Simulation summary

GaGe [No. 216], on the lattice of SnGe by GGA-PBE => average nearest-neighbor distance 2.687 angstrom, average Ga-site bond length (4 nearest neighbors) 2.687 angstrom
ordered Al₀.₇₅In₀.₂₅As [No. 215] by GW (G0W0@PBE) => calculated E_gap 1.87 eV
O₅SnW [No. 6], +0.75% biaxial strain in the (001) plane by GGA-PBEsol => lattice parameter a 3.823 angstrom, length of lattice vector b 3.806 angstrom, cell length c 6.744 angstrom, mass density 6.559 g/cm³, average nearest-neighbor distance 1.899 angstrom, min. Sn–1NN distance 1.951 angstrom
InNaO₄Sn [No. 26] by SevenNet-l3i5 (machine-learned potential) => lowest Γ-point phonon frequency excluding acoustic modes (imaginary reported as negative) 64.80 cm^-1